Task: estimate the DFT-HSE06 result for ordered Sr2Hf0.5Ti0.5GeO6 (space group P3221).
Answer: calculated E_g 4.28 eV